optB86b-vdW run on In₂AlN₃ [No. 119] finished: mean electron effective mass = 0.08 m_e
GGA-PBEsol run on half-Heusler TiNiSi finished: mean electron effective mass = 0.85 m_e